Simulation summary

According to r2SCAN, Mg3Al (I4/mmm) has a bare intraband plasma frequency ħω_p of 8.11 eV, a minimum Drude plasma frequency over polarization directions of 8.02 eV, a position of the lowest plasmon resonance of 12.11 eV, a LSPR quality factor −ε′/ε″ (λ = 633 nm) of 2.1, a percentage of solar radiation absorbed by an opaque slab of 13 % and a visible transmittance T_vis at a film thickness of 10 nm of 18 %.